According to ωB97X-D3(BJ), gaseous NO3⁻ (singlet, anion of: the neutral radical of the nitrato ligand) has a per-atom O Hirshfeld charge of -0.39 e and a Hirshfeld atomic charge of N of 0.16 e.